Si2BP (space group I-42d, #122) | HSE06 with spin-orbit coupling | SOC-included electronic gap at the HSE06 level 0.93 eV | signed inversion gap at the HSE06 level (positive if normal, negative if inverted) 0.96 eV
BiMoO4 (space group Cmcm) | HSE06 with spin-orbit coupling, spins along c | SOC-included electronic gap at the HSE06 level 0.00 eV
RhBiS (space group P213, #198) | HSE06 with spin-orbit coupling | SOC-included electronic gap at the HSE06 level 0.77 eV
PtPbSe (space group Pca21, #29) | HSE06 with spin-orbit coupling | SOC-included electronic gap at the HSE06 level 0.00 eV
HgMg2Te3 (space group P3m1, #156) | HSE06 with spin-orbit coupling | SOC-included electronic gap at the HSE06 level 1.03 eV | signed inversion gap at the HSE06 level (positive if normal, negative if inverted) 1.03 eV
Bi4Se2S (space group R-3m) | HSE06 with spin-orbit coupling, spins along c | SOC-included electronic gap at the HSE06 level 0.00 eV
Y2TeSe2 (space group Pnma) | HSE06 with spin-orbit coupling | SOC-included electronic gap at the HSE06 level 0.69 eV | signed inversion gap at the HSE06 level (positive if normal, negative if inverted) 0.92 eV | topological energy gap from the HSE06 hybrid functional 0.00 eV
HfMo2 (space group P63/mmc) | HSE06 with spin-orbit coupling | SOC-included electronic gap at the HSE06 level 0.00 eV | signed inversion gap at the HSE06 level (positive if normal, negative if inverted) -1.35 eV
MgBi4Te7 (space group P-3m1, #164) | HSE06 with spin-orbit coupling | SOC-included electronic gap at the HSE06 level 0.08 eV | signed inversion gap at the HSE06 level (positive if normal, negative if inverted) -0.14 eV
Rb2Se3 (space group Cmc21, #36) | HSE06 with spin-orbit coupling | SOC-included electronic gap at the HSE06 level 1.43 eV
SnGeSe2 (space group Pmc21) | HSE06 with spin-orbit coupling | SOC-included electronic gap at the HSE06 level 0.90 eV
CaSbS2F (space group P4/nmm, #129) | HSE06 with spin-orbit coupling | SOC-included electronic gap at the HSE06 level 0.15 eV | topological energy gap from the HSE06 hybrid functional 0.00 eV
BiGeTe3 (space group R-3, #148) | HSE06 with spin-orbit coupling | SOC-included electronic gap at the HSE06 level 0.22 eV | signed inversion gap at the HSE06 level (positive if normal, negative if inverted) 0.22 eV | topological energy gap from the HSE06 hybrid functional 0.00 eV
Sc2GeTe4 (space group R-3m) | HSE06 with spin-orbit coupling | SOC-included electronic gap at the HSE06 level 1.03 eV | signed inversion gap at the HSE06 level (positive if normal, negative if inverted) 1.22 eV | topological energy gap from the HSE06 hybrid functional 0.00 eV
Sn3Mg6La2 (space group P-62m, #189) | HSE06 with spin-orbit coupling | SOC-included electronic gap at the HSE06 level 0.00 eV | signed inversion gap at the HSE06 level (positive if normal, negative if inverted) -1.24 eV
As3Te2S (space group P-3m1, #164) | HSE06 with spin-orbit coupling | SOC-included electronic gap at the HSE06 level 0.13 eV | signed inversion gap at the HSE06 level (positive if normal, negative if inverted) -0.18 eV
CdAs2 (space group I4122, #98) | HSE06 with spin-orbit coupling | SOC-included electronic gap at the HSE06 level 0.86 eV
Pt2Se3 (space group Pmmn, #59) | HSE06 with spin-orbit coupling | SOC-included electronic gap at the HSE06 level 0.00 eV | signed inversion gap at the HSE06 level (positive if normal, negative if inverted) 0.70 eV | topological energy gap from the HSE06 hybrid functional 0.00 eV
Sn5Se6 (space group C2/m, #12) | HSE06 with spin-orbit coupling | SOC-included electronic gap at the HSE06 level 0.00 eV | topological energy gap from the HSE06 hybrid functional 0.00 eV
AlGaTe3 (space group Cc, #9) | HSE06 with spin-orbit coupling | SOC-included electronic gap at the HSE06 level 1.25 eV
BiGa2As (space group P-4m2, #115) | HSE06 with spin-orbit coupling | SOC-included electronic gap at the HSE06 level 0.00 eV